DFT results

TaTi$_3$Ru$_4$ [Im$\bar{3}$m] by RPA@r²SCAN → energy of mixing from TiRu and TaRu in the Pm-3m structure -32.06 meV/atom